{"compound": "molybdenum (110)–niobium pentoxide (110) interface", "method": "r2SCAN+rVV10 with HSE06 band edges", "electron injection barrier [eV]": 0.405}
{"compound": "cubic cobalt aluminide (110) on top of hexagonal gallium nitride (11-20)", "method": "r2SCAN+rVV10 with HSE06 band edges", "remark": "this method failed a lab check: a barrier's change between two metals on one substrate", "electron injection barrier [eV]": 0.976, "hole injection barrier [eV]": 2.22}
{"compound": "tetragonal iridium oxide (101) on top of tetragonal germanium dioxide (101), coincidence cell 2", "method": "r2SCAN+rVV10 with HSE06 band edges", "remark": "this method failed a lab check: a barrier's change between two metals on one substrate", "electron injection barrier [eV]": 1.34, "hole injection barrier [eV]": 2.41}
{"compound": "molybdenum (110)–Hf-terminated strontium hafnate (101) interface", "method": "r2SCAN+rVV10 with HSE06 band edges", "electron injection barrier [eV]": 1.99}